Computed values

RuBr4 (No. 10) by r²SCAN+rVV10 → average net Bader charge per Ru atom 1.05 e, average net Bader charge per Br atom -0.26 e
LaNiPdAl (No. 160) by r2SCAN → average net Bader charge per La atom 1.47 e, average net Bader charge per Ni atom -1.20 e, average net Bader charge per Pd atom -1.66 e, average net Bader charge per Al atom 1.38 e
BaPtSi2 (Pmmn) by r2SCAN → average net Bader charge per Ba atom 1.20 e, average net Bader charge per Pt atom -1.86 e, average net Bader charge per Si atom 0.33 e
TiIr (No. 38) by r2SCAN → average net Bader charge per Ti atom 1.54 e, average net Bader charge per Ir atom -1.54 e
CuNiMn4Se8 (F-43m) by r2SCAN → average net Bader charge per Cu atom 0.49 e, average net Bader charge per Ni atom 0.53 e, average net Bader charge per Mn atom 1.18 e, average net Bader charge per Se atom -0.71 e
LiMnIO6 (P312) by r2SCAN → average net Bader charge per Li atom 0.93 e, average net Bader charge per Mn atom 1.99 e, average net Bader charge per I atom 3.60 e, average net Bader charge per O atom -1.09 e
Tl2AgZnBr5 (Cmc21) by r²SCAN+rVV10 → average net Bader charge per Tl atom 0.68 e, average net Bader charge per Ag atom 0.50 e, average net Bader charge per Zn atom 1.03 e, average net Bader charge per Br atom -0.58 e
Cs2CuPu3O12 (No. 2) by r²SCAN+U → average net Bader charge per Cs atom 0.92 e, average net Bader charge per Cu atom 1.34 e, average net Bader charge per Pu atom 2.76 e, average net Bader charge per O atom -0.95 e
MgMnSbO6 (No. 163) by r²SCAN+U → average net Bader charge per Mg atom 1.78 e, average net Bader charge per Mn atom 2.04 e, average net Bader charge per Sb atom 3.06 e, average net Bader charge per O atom -1.15 e
Hf2ZrP (No. 63) by r2SCAN → average net Bader charge per Hf atom 0.53 e, average net Bader charge per Zr atom 0.94 e, average net Bader charge per P atom -2.01 e
MgIn12Bi6 (No. 166) by r²SCAN+rVV10 → average net Bader charge per Mg atom 1.50 e, average net Bader charge per In atom 0.09 e, average net Bader charge per Bi atom -0.43 e
KScSe4 (P4/nbm) by r²SCAN+rVV10 → average net Bader charge per K atom 0.81 e, average net Bader charge per Sc atom 1.77 e, average net Bader charge per Se atom -0.64 e
Y2Ir4GaGe3 (No. 115) by r2SCAN → average net Bader charge per Y atom 1.84 e, average net Bader charge per Ir atom -1.26 e, average net Bader charge per Ga atom 0.51 e, average net Bader charge per Ge atom 0.27 e
BaAuF6 (C2/m) by r2SCAN → average net Bader charge per Ba atom 1.79 e, average net Bader charge per Au atom 1.90 e, average net Bader charge per F atom -0.61 e
RaSnS2 (P21/c) by r²SCAN+rVV10 → average net Bader charge per Ra atom 1.52 e, average net Bader charge per Sn atom 0.89 e, average net Bader charge per S atom -1.21 e
Mg3Pd2PtIn3 (No. 189) by r2SCAN → average net Bader charge per Mg atom 1.58 e, average net Bader charge per Pd atom -1.20 e, average net Bader charge per Pt atom -2.38 e, average net Bader charge per In atom 0.01 e
Sr3P2F (C2/c) by r²SCAN+rVV10 → average net Bader charge per Sr atom 1.46 e, average net Bader charge per P atom -1.74 e, average net Bader charge per F atom -0.89 e
YbFePoO6 (No. 163) by r²SCAN+U → average net Bader charge per Yb atom 2.26 e, average net Bader charge per Fe atom 1.94 e, average net Bader charge per Po atom 3.01 e, average net Bader charge per O atom -1.20 e
NbNiCu (No. 44) by r2SCAN → average net Bader charge per Nb atom 0.96 e, average net Bader charge per Ni atom -0.55 e, average net Bader charge per Cu atom -0.41 e
La2Pt6ZnP (Pmmn) by r2SCAN → average net Bader charge per La atom 1.75 e, average net Bader charge per Pt atom -0.67 e, average net Bader charge per Zn atom 0.40 e, average net Bader charge per P atom 0.13 e
BaGaAlO4 (C2) by r2SCAN → average net Bader charge per Ba atom 1.64 e, average net Bader charge per Ga atom 1.91 e, average net Bader charge per Al atom 2.56 e, average net Bader charge per O atom -1.53 e
Au2CuIn (No. 119) by r2SCAN → average net Bader charge per Au atom -0.52 e, average net Bader charge per Cu atom 0.23 e, average net Bader charge per In atom 0.82 e
Y6MgNi2 (No. 71) by r2SCAN → average net Bader charge per Y atom 0.95 e, average net Bader charge per Mg atom -1.39 e, average net Bader charge per Ni atom -2.16 e
Hf2TiN2 (No. 62) by r2SCAN → average net Bader charge per Hf atom 1.50 e, average net Bader charge per Ti atom 0.96 e, average net Bader charge per N atom -1.98 e
Sc3IrO (R-3c) by r2SCAN → average net Bader charge per Sc atom 1.54 e, average net Bader charge per Ir atom -3.09 e, average net Bader charge per O atom -1.52 e
Zr3InS (No. 12) by r2SCAN → average net Bader charge per Zr atom 0.97 e, average net Bader charge per In atom -1.24 e, average net Bader charge per S atom -1.66 e
YSbO4 (No. 2) by r2SCAN → average net Bader charge per Y atom 2.29 e, average net Bader charge per Sb atom 3.10 e, average net Bader charge per O atom -1.35 e
CdZnSn2As4 (No. 82) by r²SCAN+rVV10 → average net Bader charge per Cd atom 0.54 e, average net Bader charge per Zn atom 0.59 e, average net Bader charge per Sn atom 0.83 e, average net Bader charge per As atom -0.70 e
CaPt2SnSb (No. 11) by r2SCAN → average net Bader charge per Ca atom 1.47 e, average net Bader charge per Pt atom -1.20 e, average net Bader charge per Sn atom 0.55 e, average net Bader charge per Sb atom 0.37 e
HfZrIn2 (P4/mmm) by r2SCAN → average net Bader charge per Hf atom 0.79 e, average net Bader charge per Zr atom 0.87 e, average net Bader charge per In atom -0.83 e
NbBi (No. 51) by r²SCAN+rVV10 → average net Bader charge per Nb atom 0.39 e, average net Bader charge per Bi atom -0.39 e
Hf4C2Te (No. 166) by r2SCAN → average net Bader charge per Hf atom 1.42 e, average net Bader charge per C atom -2.29 e, average net Bader charge per Te atom -1.09 e